Calculated properties

1. hydroxylated β-Ga2O3(010), with 5.8 terminal OH and 5.8 bridging OH per nm², S atom (in CH3O3S; bonded to 3 O and C; accepting an H bond from O) of the adsorbed product of the step OH* + MeSO3H → O3SMe* + H2O, coverage 0.73 per nm²: r2SCAN on r2SCAN+rVV10 geometries (remark: the product may have lower forms) Bader charge of S (ground state) 3.21 e, Bader charge of S (with the core hole, counting its charge) 2.38 e, adsorbate's gain of Bader electrons with the core hole (which overstates the charge transfer) 0.14
2. Ni3Si [Pm-3m], S migration by the interstitial mechanism, at the highest saddle for diffusion in three dimensions, S next to 6 Ni, host Ni displaced off the lattice sites: r²SCAN Bader charge of S -0.63 e, Bader volume of S 12.1 Å³
3. silylated SiO2 (α-cristobalite, (101) face) with 2.4 –OSi(CH₃)₃ and 2.4 residual OH per nm², S atom (in F3S; bonded to 3 F, and to C of the surface) of reacted SF4 (split into CH3F3S (with CH3 from the slab, with no bond to the surface) and F (on Si)), adsorbate coverage of 0.61 per nm²: r2SCAN on r2SCAN+rVV10 geometries (remark: one of several forms of this termination; other products may be lower) Bader charge of S (ground state) 1.83 e, Bader charge of S (with the core hole, counting its charge) 1.48 e, adsorbate's gain of Bader electrons with the core hole (which overstates the charge transfer) 0.52
4. Si(111), with one H on each top Si atom, S atom (bonded to 2 Si of the surface) of adsorbed atomic S, coverage 0.87 per nm²: r2SCAN on r2SCAN+rVV10 geometries (remark: at best metastable, as a reacted form is lower; a bond of the surface opens) Bader charge of S (ground state) -1.31 e, Bader charge of S (with the core hole, counting its charge) -0.81 e, adsorbate's gain of Bader electrons with the core hole (which overstates the charge transfer) 0.50
5. pristine W(110), S atom (bonded to 4 W of the surface) of reacted SOCl2 (split into S (on W), O (on W) and 2 × Cl (on W)), adsorbate coverage of 0.88 per nm²: r2SCAN on r2SCAN+rVV10 geometries (remark: other products may be lower) Bader charge of S (ground state) -0.88 e, Bader charge of S (with the core hole, counting its charge) -0.67 e, adsorbate's gain of Bader electrons with the core hole (which overstates the charge transfer) 0.80
6. CuAu-I ordered InGaAs2 [P-4m2], S on As's site next to a vacancy of As, In and Ga in alternate (001) planes (the real alloy is mostly random), charge 0, atom: S with 2 Ga at 2.41 to 2.42 Å and 1 In at 2.58 Å, part of the defect: r²SCAN Bader charge of S (ground state) -0.86 e
7. hydroxylated anatase TiO2(001), with 4.7 terminal OH per nm², S atom (in SH; bonded to H, and to Ti of the surface; accepting an H bond from O) of the adsorbed product of the step OH* + H2S → SH* + H2O, coverage 0.78 per nm²: r2SCAN on r2SCAN+rVV10 geometries (remark: the real surface's full reconstruction is left out; the product may have lower forms) Bader charge of S (ground state) -0.44 e, Bader charge of S (with the core hole, counting its charge) -0.27 e, adsorbate's gain of Bader electrons with the core hole (which overstates the charge transfer) 0.40
8. zinc-blende ZnS [F-43m], Cu on Zn's site, charge -1: r²SCAN Bader charge of S (mean over 4 atoms 2.3 Å from the defect's centre) -0.92 e, Bader charge of Zn (mean over 11 atoms 3.8 Å from the defect's centre) 0.93 e